Simulation summary

1. ordered In0.4Al0.6P0.4As0.6 [#160]: SevenNet-l3i5 (machine-learned potential) polycrystalline shear modulus in the Voigt-Reuss-Hill approximation 31.67 GPa, Hill Young's modulus EH 81.19 GPa, C11 108.2 GPa, C12 39.66 GPa, C13 35.56 GPa, C33 120.7 GPa
2. RuCuAl4 [I422], (100) surface, 9.0 Å film: DFT (PBE) E_surf 1.59 J m⁻²
3. MoGeSi(110) surface [#107], t_film = 9.3 Å: DFT (PBEsol) (remark: doubtful: it includes the strain energy of another functional's geometry) E_surf 2.22 J m⁻²
4. RbCl [Pm-3m], (110) surface, 16.5 Å film: HSE06@PBE computed VBM–CBM gap 5.57 eV; vs expt.: bulk RbCl (rock salt, Fm-3m): band gap 8.5 eV (mostly low-temperature values)
5. Na3AsS4 [P-421c], (001) surface, 10.8 Å film: DFT (PBE) electron affinity 4.16 eV
6. graphite (C) [#194], substitutional phosphorus atom (site 1 of 2), on 1 of 36 sublattice sites: RPBE (remark: doubtful: it includes the strain energy of another functional's geometry) ΔE_sub 3.20 eV
7. ordered Ga0.25Al0.75P0.25As0.75(010) surface [#8], t_film = 10.0 Å: PBEsol+D3(BJ) electron affinity 4.45 eV
8. KZnBi(100) surface [#129], t_film = 9.4 Å: DFT-LDA work function φ 3.27 eV
9. ordered Sn0.25Ge0.25Si0.5O2 [#1]: DFT (PBE) computed VBM–CBM gap 3.05 eV
10. zinc-blende AlAs [F-43m]: HSE06@PBE computed minimum direct band gap 2.756 eV; vs expt.: smallest direct gap 3.02 eV (300 K)
11. TiWO5 [#31]: PET-OMAD-S (machine-learned potential) lowest zone-center optical phonon frequency (negative if imaginary) 26.25 1/cm
12. HfZrZn2 [P4mm]: DFT (PBE) computed VBM–CBM gap 0.00 eV
13. Y2Mn2AlSb(010) surface [#38], t_film = 3.9 Å: DFT (PBEsol) E_surf 1.40 J m⁻²
14. CoCu2Al [#166], neutral copper vacancy, 36-atom supercell, elemental reference states: vdW-DF-C09 (remark: doubtful: it includes the strain energy of another functional's geometry) E_form 1.41 eV
15. orthorhombic CrAs(010) surface, t_film = 3.6 Å: r2SCAN meta-GGA magnetic moment 1.50 μB/atom
16. rock-salt LaSb(001) surface [#225], t_film = 19.6 Å: DFT (PBE) E_surf 0.49 J m⁻²